{"compound": "elpasolite BiBr₆Cs₂Na", "method": "HSE06", "cell volume per atom [Å³/atom]": 38.5}
{"compound": "Zn2SSe", "space_group": "Cm", "system": "-1% uniaxial strain along [100]", "method": "Stillinger-Weber (force field)", "cell volume per atom [Å³/atom]": 21.4}